First-principles data

r2SCAN ΔSCF on r2SCAN+rVV10 geometries run on hydroxylated (010) face of beta-Ga2O3 bearing 5.8 terminal and 5.8 bridging OH groups per square nanometer, Ga atom (in C4H10Ga; bonded to 2 C, and to 2 O of the surface) of the adsorbed product of the step O-H* + GaEt3 → O-GaEt2* + C2H6, coverage 0.73 × 10¹⁴ cm⁻² (remark: its lab check passed, but had no case like this; its calibration, in a metal, may not carry over; the product may have lower forms) finished: core-level Ga 2p3/2 binding energy (from the vacuum level of the adsorbate-free surface, calibrated to one measured line) = 1122.01 eV